According to r2SCAN+rVV10, the reaction Br(g) → Br(surface) on Br/ZrN(100) with 14.3 Br atoms nm⁻² adsorbed on the originally clean surface (0.84 nm² surface cell) (remark: not checked against measurements; a rebuilt layer, which a real surface needn't reach; its electronic state is in doubt) has an average ΔE of reaction over the coverage range from zero to the present coverage of -3.20 eV.
At the rev-vdW-DF2 level, the band of the twist of NH2 bonded to Al and Hf (mixed with the bend of NH bonded to three Al; one mode per cell) at the reacting site after the step N-H* + N-Hf(NH2)3* → (N)2Hf(NH2)2* + NH3 (earlier: HfCl4 binds at N-H and loses Cl as HCl, then NH3 replaces the grafted group's Cl with NH2, releasing HCl (three times)) on AlN(10-10), with one NH2 on each top Al and one H on each top N (0.9 nm² cell) (remark: not checked against measurements; the product may have lower forms) shows an integrated IR absorption intensity per cell, polarised along the surface normal of 0.1 km/mol.